Heusler VGaFe2, under biaxial strain of -0.75% in the (001) plane / PET-MAD-S 1.6 (machine-learned potential) / strain energy 1.957 meV atom⁻¹ / half-trace of the in-plane stress tensor (compression negative) -3.646 GPa
CeRbS2 (space group R-3m, rhombohedral), +1.2% [1-100] uniaxial strain / MACE-MPA-0 (machine-learned potential) / strain energy 0.726 meV atom⁻¹ / uniaxial stress (+ tensile, − compressive) 0.647 GPa
TbNaO2 (space group I41/amd, tetragonal), (001) in-plane biaxial strain of +1%, no out-of-plane cell relaxation / PET-OMat-S (machine-learned potential) / strain energy 2.543 meV atom⁻¹ / half-trace of the in-plane stress tensor (compression negative) 2.800 GPa
ZrCa6Se8 (space group Fm-3m, cubic), under biaxial strain of -1.2% in the (111) plane / GGA-PBEsol / strain energy 2.046 meV atom⁻¹ / half-trace of the in-plane stress tensor (compression negative) -1.054 GPa
Sn2O3 (space group C2/m), -2% biaxial strain in the (001) plane / DFT-LDA / strain energy 5.542 meV atom⁻¹ / half-trace of the in-plane stress tensor (compression negative) -3.150 GPa
ordered Sn0.5Si0.5O2 (space group Cmmm, orthorhombic), shear strain of +1.5% between the [001] and [010] directions / r²SCAN / strain energy 0.594 meV atom⁻¹ / shear stress component 1.279 GPa
corundum-type In2O3 (space group R-3c, rhombohedral), (11-20) in-plane biaxial strain of +1.5%, no out-of-plane cell relaxation / DFT-LDA / strain energy 6.528 meV atom⁻¹ / half-trace of the in-plane stress tensor (compression negative) 5.345 GPa
Mg2Si (space group Fm-3m), +3% shear strain between [001] and [110] / DFT-LDA / strain energy 2.870 meV atom⁻¹ / shear stress component 1.443 GPa
Sn6Si3Ge (space group R3m), +1% uniaxial strain along [11-20] / r2SCANh / strain energy 1.032 meV atom⁻¹ / uniaxial stress (+ tensile, − compressive) 1.115 GPa
Sr2KO6I (space group R-3, rhombohedral), under biaxial strain of -0.75% in the (11-20) plane / GGA-PBEsol / strain energy 0.561 meV atom⁻¹ / half-trace of the in-plane stress tensor (compression negative) -0.777 GPa
PtS (space group P42/mmc), -0.8% biaxial strain in the (110) plane / GGA-PBEsol / strain energy 1.082 meV atom⁻¹ / half-trace of the in-plane stress tensor (compression negative) -1.137 GPa
In4AlN5 (space group Imm2), +2.4% uniaxial strain along [010], other dimensions held / r²SCAN / strain energy 6.882 meV atom⁻¹ / uniaxial stress (+ tensile, − compressive) 6.258 GPa
Fr6Se2IBr (space group P-6m2, hexagonal), under biaxial strain of +2% in the (0001) plane / GGA-PBEsol / strain energy 1.754 meV atom⁻¹ / half-trace of the in-plane stress tensor (compression negative) 0.241 GPa
zircon-type VBiO4, under biaxial strain of +0.8% in the (001) plane / DFT-LDA / strain energy 1.092 meV atom⁻¹ / half-trace of the in-plane stress tensor (compression negative) 1.528 GPa
YScAl2N4 (space group P2/m), +3.6% biaxial strain in the (001) plane, other dimensions held / r²SCAN / strain energy 44.11 meV atom⁻¹ / half-trace of the in-plane stress tensor (compression negative) 17.40 GPa
BN (space group F-43m, cubic), shear strain of +4.5% between the [110] and [001] directions / GFN1-xTB (tight binding) / strain energy 16.12 meV atom⁻¹ / shear stress component 19.49 GPa
GaAl2B2Sb5 (space group R3m), -1.5% uniaxial strain along [0001], other dimensions held / GGA-PBEsol / strain energy 2.564 meV atom⁻¹ / uniaxial stress (+ tensile, − compressive) -2.280 GPa
MoHgO4 (space group C2/c, monoclinic), under biaxial strain of +2.4% in the (100) plane / r²SCAN / strain energy 4.019 meV atom⁻¹ / half-trace of the in-plane stress tensor (compression negative) 1.861 GPa
Ga4ZnP4S (space group R3m, rhombohedral), under biaxial strain of +0.5% in the (11-20) plane / r²SCAN / strain energy 0.585 meV atom⁻¹ / half-trace of the in-plane stress tensor (compression negative) 0.924 GPa
TiGeO4 (space group I-4m2, tetragonal), under biaxial strain of -3.6% in the (110) plane / GGA-PBEsol / strain energy 23.45 meV atom⁻¹ / half-trace of the in-plane stress tensor (compression negative) -9.642 GPa
ordered Si0.5Sn0.5 (space group P-6m2, hexagonal), under biaxial strain of -2% in the (0001) plane / TM / strain energy 11.77 meV atom⁻¹ / half-trace of the in-plane stress tensor (compression negative) -3.318 GPa
SnInF5 (space group Immm, orthorhombic), under biaxial strain of +0.75% in the (001) plane / r2SCAN+SOC / strain energy 0.709 meV atom⁻¹ / half-trace of the in-plane stress tensor (compression negative) 0.722 GPa
rocksalt ZnO, uniaxially strained by +1% along [001], zero transverse strain / AM05 / strain energy 0.596 meV atom⁻¹ / uniaxial stress (+ tensile, − compressive) 2.041 GPa
TaNb3As2P2 (space group Cm), -1.2% biaxial strain in the (001) plane / GGA-PBEsol / strain energy 4.256 meV atom⁻¹ / half-trace of the in-plane stress tensor (compression negative) -3.693 GPa